Compound & Symmetry & System & Theory & Remark & Result \\
\hline
trigonal AuNiSb$_2$ & P$\bar{3}$m1 & - & r²SCAN+rVV10 & - & resistivity times mean free path, ρλ (in the basal plane) 10.61 10⁻¹⁶ Ω m²; resistivity times mean free path, ρλ (along c) 15.53 10⁻¹⁶ Ω m² \\
trigonal MgAgInSn & P3m1 & - & r²SCAN & - & resistivity times mean free path, ρλ (in the basal plane) 16.88 10⁻¹⁶ Ω m²; resistivity times mean free path, ρλ (along c) 18.64 10⁻¹⁶ Ω m² \\
tetragonal Sr$_4$CuAu & P4/mmm & - & GGA-PBEsol & - & resistivity times mean free path, ρλ (in the basal plane) 19.79 10⁻¹⁶ Ω m²; Poisson's ratio (Hill average) 0.398 \\
tetragonal NbAs & P4/nmm & - & GGA-PBEsol & - & resistivity times mean free path, ρλ (in the basal plane) 14.36 10⁻¹⁶ Ω m²; resistivity times mean free path, ρλ (along c) 22.93 10⁻¹⁶ Ω m² \\
tetragonal TaRuCu & I4mm & - & r²SCAN & - & resistivity times mean free path, ρλ (in the basal plane) 37.35 10⁻¹⁶ Ω m²; resistivity times mean free path, ρλ (along c) 63.29 10⁻¹⁶ Ω m² \\
cubic Al & Fm$\bar{3}$m & -2.4% uniaxial strain along [111] & OFR2 & - & resistivity times mean free path, ρλ (in the basal plane) 5.056 10⁻¹⁶ Ω m²; resistivity times mean free path, ρλ (along c) 5.483 10⁻¹⁶ Ω m² \\
trigonal CaMgPd$_2$Si$_2$ & P$\bar{3}$m1 & - & GGA-PBEsol & - & resistivity times mean free path, ρλ (in the basal plane) 8.713 10⁻¹⁶ Ω m²; resistivity times mean free path, ρλ (along c) 31.88 10⁻¹⁶ Ω m²; Poisson's ratio (Hill average) 0.292; longitudinal speed of sound in a polycrystal 5.242 km/s; transverse speed of sound in a polycrystal 2.840 km/s; elastic Debye temperature 361.5 K \\
HfTi2 & P6/mmm & - & GGA-PBEsol & - & resistivity times mean free path, ρλ (in the basal plane) 12.61 10⁻¹⁶ Ω m²; resistivity times mean free path, ρλ (along c) 18.35 10⁻¹⁶ Ω m² \\
MoSi2-type Ti2Pd & I4/mmm & - & r²SCAN & - & resistivity times mean free path, ρλ (in the basal plane) 10.25 10⁻¹⁶ Ω m²; resistivity times mean free path, ρλ (along c) 14.14 10⁻¹⁶ Ω m² \\
tetragonal Y$_2$PtCu & P4/mmm & - & r²SCAN+D3(BJ)-ATM & - & resistivity times mean free path, ρλ (in the basal plane) 10.13 10⁻¹⁶ Ω m²; resistivity times mean free path, ρλ (along c) 8.900 10⁻¹⁶ Ω m² \\
tetragonal TaAl$_2$Cu & P4/mmm & - & SG4 & - & resistivity times mean free path, ρλ (in the basal plane) 16.38 10⁻¹⁶ Ω m²; resistivity times mean free path, ρλ (along c) 13.57 10⁻¹⁶ Ω m² \\
hexagonal AgPdGa & P$\bar{6}$m2 & on the lattice of MgPdGa & GGA-PBEsol & - & resistivity times mean free path, ρλ (in the basal plane) 8.585 10⁻¹⁶ Ω m²; resistivity times mean free path, ρλ (along c) 11.70 10⁻¹⁶ Ω m² \\
tetragonal BaAl$_2$Cd$_2$ & I4/mmm & - & GGA-PBEsol & - & resistivity times mean free path, ρλ (in the basal plane) 12.30 10⁻¹⁶ Ω m²; resistivity times mean free path, ρλ (along c) 20.29 10⁻¹⁶ Ω m²; Poisson's ratio (Hill average) 0.301; longitudinal speed of sound in a polycrystal 3.788 km/s; transverse speed of sound in a polycrystal 2.021 km/s; elastic Debye temperature 230.2 K \\
tetragonal TaRu$_2$RhAl$_2$ & P4mm & - & GGA-PBEsol & - & resistivity times mean free path, ρλ (in the basal plane) 12.43 10⁻¹⁶ Ω m²; Poisson's ratio (Hill average) 0.327; longitudinal speed of sound in a polycrystal 5.600 km/s; transverse speed of sound in a polycrystal 2.839 km/s; elastic Debye temperature 392.4 K \\
TaIr & P4/mmm & - & vdW-DF3-opt2 & - & resistivity times mean free path, ρλ (in the basal plane) 6.090 10⁻¹⁶ Ω m²; resistivity times mean free path, ρλ (along c) 6.571 10⁻¹⁶ Ω m² \\
CaYZn & I4mm & - & r²SCAN & - & resistivity times mean free path, ρλ (in the basal plane) 20.87 10⁻¹⁶ Ω m²; resistivity times mean free path, ρλ (along c) 17.46 10⁻¹⁶ Ω m² \\
MgScTa & I4mm & on the lattice of MgScZr & r²SCAN & - & resistivity times mean free path, ρλ (in the basal plane) 12.19 10⁻¹⁶ Ω m²; resistivity times mean free path, ρλ (along c) 59.27 10⁻¹⁶ Ω m² \\
Ca2PtNi3 & R-3m & - & GGA-PBEsol & - & resistivity times mean free path, ρλ (in the basal plane) 12.10 10⁻¹⁶ Ω m²; resistivity times mean free path, ρλ (along c) 10.05 10⁻¹⁶ Ω m²; Poisson's ratio (Hill average) 0.302; longitudinal speed of sound in a polycrystal 4.868 km/s; transverse speed of sound in a polycrystal 2.593 km/s; elastic Debye temperature 345.2 K \\
hexagonal PdB$_3$ & P$\bar{6}$m2 & - & GGA-PBEsol & - & resistivity times mean free path, ρλ (in the basal plane) 11.78 10⁻¹⁶ Ω m²; resistivity times mean free path, ρλ (along c) 5.770 10⁻¹⁶ Ω m² \\
RhCu & R-3m & on the lattice of PtCu & BEEF-vdW & doubtful: the cells may be in different spin or electronic states, so their differences needn't come from the stated change & resistivity times mean free path, ρλ (in the basal plane) 5.497 10⁻¹⁶ Ω m²; resistivity times mean free path, ρλ (along c) 6.484 10⁻¹⁶ Ω m² \\
CaAuZn2Ge & I4mm & - & GGA-PBEsol & - & resistivity times mean free path, ρλ (in the basal plane) 15.80 10⁻¹⁶ Ω m²; resistivity times mean free path, ρλ (along c) 10.33 10⁻¹⁶ Ω m²; Poisson's ratio (Hill average) 0.334; longitudinal speed of sound in a polycrystal 3.916 km/s; transverse speed of sound in a polycrystal 1.954 km/s; elastic Debye temperature 245.1 K \\
CaCdCu & P4/nmm & - & GGA-PBEsol & - & resistivity times mean free path, ρλ (in the basal plane) 9.453 10⁻¹⁶ Ω m²; resistivity times mean free path, ρλ (along c) 22.48 10⁻¹⁶ Ω m²; Poisson's ratio (Hill average) 0.333; longitudinal speed of sound in a polycrystal 3.692 km/s; transverse speed of sound in a polycrystal 1.846 km/s; elastic Debye temperature 219.6 K \\
Au2AgSn & P4/mmm & - & r²SCAN & - & resistivity times mean free path, ρλ (in the basal plane) 12.27 10⁻¹⁶ Ω m²; resistivity times mean free path, ρλ (along c) 11.68 10⁻¹⁶ Ω m² \\
hexagonal La$_2$Ni$_3$Si & P$\bar{6}$m2 & - & GGA-PBEsol & - & resistivity times mean free path, ρλ (in the basal plane) 16.02 10⁻¹⁶ Ω m²; resistivity times mean free path, ρλ (along c) 31.09 10⁻¹⁶ Ω m²; Poisson's ratio (Hill average) 0.361; longitudinal speed of sound in a polycrystal 4.474 km/s; transverse speed of sound in a polycrystal 2.087 km/s; elastic Debye temperature 261.8 K \\